1. TiHfO4 (space group F-43m), +1% biaxial strain in the (001) plane: PBEsol+D3(BJ)+SOC energy relative to the unstrained cell 0.928 meV/atom, mean in-plane stress, positive in tension 0.559 GPa